First-principles data

- TiVO₄ in I4̄m2, under uniaxial strain of +2.4% in the [001] direction: HSE06 theoretical VBM–CBM gap 0.00 eV
- PbSnO₂, isolated sheet, +0.5% in-plane uniaxial strain perpendicular to the shortest lattice vector: LDA theoretical VBM–CBM gap 2.56 eV
- CdBr₂, isolated sheet, at the lattice parameters of CdCl₂: PBE theoretical VBM–CBM gap 3.25 eV
- Li₂Sr₂Mg₂O₅ in P3̄m1: HSE06@PBE theoretical VBM–CBM gap 5.03 eV